Calculated properties

gaseous ZnEt2(py), name: diethyl(pyridine)zinc; binary-encounter-Bethe (BEB) theory on G0W0 levels//ωB97X-D3(BJ) (remark: not checked against measurements); electron energy E_max at peak ionization cross section 78 eV
gaseous AsMe2(SiMe3), name: dimethyl(trimethylsilyl)arsine; binary-encounter-Bethe (BEB) theory on G0W0 levels//ωB97X-D3(BJ) (remark: not checked against measurements); electron energy E_max at peak ionization cross section 65 eV